First-principles data

compound	space group	functional	calculated smallest direct band-gap energy Eg,dir [eV]
Pd3NiRb2F12	C2	DFT-HSE06	2.54